Simulation summary

[PBEsol on r2SCAN+rVV10 geometries] Er(Hf) substitutional point defect at the 180° domain wall with (010) wall plane in FE orthorhombic Pca2_1 Hf₀.₅Zr₀.₅O₂, with the tetragonal pattern reversed and the polar layers in register, which is locally Pbca, cations ordered in planes that alternate along c, charge -1, defect at (0, 0, 0) of the non-polar parent's cell, one defect per 53 Å² of wall, wall moving with oxygen crossing the cation plane (remark: not checked against measurements; uncorrected for its images' field, which can attract the wall): energy barrier for the DW to step through the point defect, easy direction of motion = 0.810 eV, activation energy of the single wall step that crosses the defect, taken in the harder direction = 0.846 eV, highest overall energy barrier for domain-wall motion past the defect in the easier direction = 0.810 eV, overall DW propagation barrier across the defect site (harder direction) = 0.846 eV
[transition-state theory on r2SCAN+rVV10] α-cristobalite SiO2(101) with 4.9 single silanols per nm², reaction O-SiMe3* + H → O-SiMe2(CH2)* + H2 (hydrogen abstraction by a radical; following O-H* + SiMe3(NMe2) → O-SiMe3* + HNMe2; the grafted Si is bonded to one O of the surface), 1.63 nm² cell (remark: not checked against measurements): lg(r/s⁻¹) per free surface site, gas → TS, 1 Torr, 100 °C = 3.7, lg(r/s⁻¹) per free surface site, gas → TS, 1 Torr, 200 °C = 4.1, lg(r/s⁻¹) per free surface site, gas → TS, 1 Torr, 300 °C = 4.3, lg(r/s⁻¹) per free surface site, gas → TS, 1 Torr, 400 °C = 4.5
[HSE06] hafnon (hafnium silicate), antisite Si on the Hf sublattice (SiHf), charge +2, spin 1, about C1 symmetry, nucleus: O with 1 Si at 1.64 Å and 2 Hf at 2.15 to 2.23 Å, 4.46 Å from the atom with the most spin (remark: a lower, rearranged state exists): ¹⁷O A_iso = -8.94 MHz, anisotropic ¹⁷O hyperfine coupling constant b (A∥ = a + 2b) = -9.09 MHz, Voronoi spin population of the atom = 0.103 electrons, net s-electron spin within the atom's projector augmented-wave sphere = 0.003 electrons, atomic p spin population ρp (PAW sphere) = 0.092 electrons
[r2SCAN+rVV10 + transition-state theory with a kT/h prefactor] an O vacancy near the interface of Si4O5N2 on Si(001), 0.3 Å into the amorphous Si4O5N2 from interface 1, total charge 0, reaction: Si-Si + HF → Si-F + H-Si (remark: one path at one site in one model; the reactants have a lower arrangement; not checked against measurements): order of magnitude, log10(k/s⁻¹), of the forward rate with zero-point vibrational energy correction at 125 °C = 10.0, order of magnitude, log10(k/s⁻¹), of the forward rate with zero-point vibrational energy correction at 400 °C = 11.4
[rev-vdW-DF2] Ru6 cluster adsorbed on graphene, unreacted with the surface (remark: the same calculation in r2SCAN+rVV10 missed its lab check): energy of the heaped or upright form less the flat-lying form = -2.17 eV
[a collision-limit estimate on ωB97M-V//PBE0-D3(BJ)] the gas-phase reaction GeMeCl3 → GeMeCl2 + Cl (remark: not checked against measurements): maximum possible log10 k∞ at 200 °C, k∞ in s⁻¹ = -25.5, maximum possible log10 k∞ at 300 °C, k∞ in s⁻¹ = -18.0, maximum possible log10 k∞ at 400 °C, k∞ in s⁻¹ = -12.7
[PBEsol ΔSCF on r2SCAN geometries] zincblende boron arsenide, vacancy-H pair (V_B–Hᵢ), charge -2, atom: B with 4 As at 2.05 to 2.08 Å, 3.4 Å from the defect (remark: such values missed their lab check, which had only other elements): B 1s core-level shift relative to the perfect crystal = -0.93 eV
[r2SCAN] amorphous oxide with a metal composition of In:Ga:Zn = 4:2:3, O atom (bonded to 2 In and 1 Ga; 3.19 Å from the defect) at an O vacancy holding two H (charge 0; as two H on metals; the missing O was bonded to 2 In and 2 Ga; nearest metals Ga at 1.7 Å, Ga at 2.2 Å, In at 2.4 Å, In at 2.4 Å and Zn at 3.6 Å) (remark: such values missed their lab check; a learned potential made the glass): ¹⁷O quadrupolar coupling constant C_Q = 5.11 MHz, EFG asymmetry parameter η = 0.23